First-principles data

We ran harmonic transition-state theory on RPBE//rev-vdW-DF2 on the reaction MoOF4* → MoF4* + O* on Mo(110) precovered with 14.3 Zn per nm² (1.12 nm² cell) (remark: DFT didn't follow the whole path; may be too fast, as any rise to the separated fragments isn't counted) and found that its log10 of the forward rate constant in s⁻¹ at 200 °C is -7.4, its log10 of the forward rate constant in s⁻¹ at 300 °C is -4.0, its log10 of the forward rate constant in s⁻¹ at 400 °C is -1.5 and its log10 of the reaction probability per gas-surface collision at 300 °C is -17.8.
We ran harmonic transition-state theory on optB88-vdW//rev-vdW-DF2 on the reaction Ru(PF3)5* → Ru(PF3)4* + PF3* on Ru(0001) precovered with 5.0 O per nm² (1.59 nm² cell) (remark: the same calculation in rev-vdW-DF2 missed its lab check on clean surfaces' barriers; the barrier may be too high, as the path starts above the reactants' lowest state; may be too fast, as any rise to the separated fragments isn't counted; further bonds break past the saddle) and found that its log10 of the forward rate constant in s⁻¹ at 200 °C is -3.8, its log10 of the forward rate constant in s⁻¹ at 300 °C is -0.9, its log10 of the forward rate constant in s⁻¹ at 400 °C is 1.1 and its log10 of the unblocked reaction probability per gas-surface encounter at 300 °C (no blocking by the layer) is -11.1.
We ran harmonic transition-state theory on optB88-vdW//rev-vdW-DF2 on hfac ligand loss from Ir(hfac)(CO)* to give Ir(CO)* and hfac* on Ir(100) (hfac: hexafluoroacetylacetonate) (remark: the same calculation in rev-vdW-DF2 missed its lab check on barriers; a bond is so stretched that an adsorbate may be little more than its pieces; the barrier may be too low, as DFT didn't follow the whole path) and found that its log10 of the forward rate constant in s⁻¹ at 200 °C is 5.7, its log10 of the forward rate constant in s⁻¹ at 300 °C is 6.9 and its log10 of the forward rate constant in s⁻¹ at 400 °C is 7.7.
We ran harmonic transition-state theory on r²SCAN+rVV10//rev-vdW-DF2 on CH3O* dissociation to HCHO* + H* at the (100) surface of rhodium (remark: the same calculation in rev-vdW-DF2 missed its lab check on barriers) and found that its log10 of the forward rate constant in s⁻¹ at 200 °C is 8.9, its log10 of the forward rate constant in s⁻¹ at 300 °C is 9.5, its log10 of the forward rate constant in s⁻¹ at 400 °C is 10.0 and its log10 of the reverse rate constant in s⁻¹ at 300 °C, per site at unit coverages is 4.3.